DFT results

[harmonic transition-state theory on RPBE//rev-vdW-DF2] reaction Ru(chd)(CO)3* → Ru(CO)3* + chd* on Ru(0001) precovered with 5.0 O per nm², 1.59 nm² cell, chd: 1,3-cyclohexadiene (remark: the path may rise further; only an estimate, as no saddle converged; may be too fast, as any rise to the separated fragments isn't counted): log10 of the forward rate coefficient in s⁻¹ at 200 °C = -8.7, log10 of the forward rate coefficient in s⁻¹ at 300 °C = -4.5, log10 of the forward rate coefficient in s⁻¹ at 400 °C = -1.6
[harmonic transition-state theory on RPBE//rev-vdW-DF2] reaction CNH2* → CNH* + H* on Si-terminated ZrSi2(021) (axes c < a < b): log10 of the forward rate coefficient in s⁻¹ at 200 °C = 6.7, log10 of the forward rate coefficient in s⁻¹ at 300 °C = 7.8, log10 of the forward rate coefficient in s⁻¹ at 400 °C = 8.6, log10 of the site-normalized backward rate constant in s⁻¹ at unit coverages, 300 °C = 5.5